Computed values

Compound  System  Theory  Remark  Hf 4f BE shift vs. HfF$_{4}$(g) (solid from E$_{F}$, gas from E$_{vac}$) [eV]
orthorhombic Hf0.5Zr0.5O2 between W(001) electrodes with 6.0 more O per nm²  Hf atom (bonded to 6 O at 2.01 to 2.23 Å; 2.1 Å from the defect's centre; 3.1 Å into the orthorhombic Hf0.5Zr0.5O2 from the electrode's outer plane that the polarization points away from) at an O vacancy (1.4 Å outside the electrode's outer plane that the polarization points away from) in a stack  r²SCAN ΔSCF  atoms' shifts narrowly missed their lab check; one small model of the interface; the stack has a lower, rebuilt form; atoms move off their sites; the defect has rebonded away from its first site; the oxide's binding energies are probably too high  -8.81